Simulation summary

* Mg3Ti4 in P6/mmm, no. 191, on the lattice of Ti4Al3: HSE06 hybrid DFT (remark: without LO-TO splitting) highest Γ-point phonon frequency 534 cm-1
* S3Se3Sn5Zn in R3, no. 146, on the lattice of Cd5ZnS3Se3: r2SCAN meta-GGA (remark: without LO-TO splitting) highest Γ-point phonon frequency 286 cm-1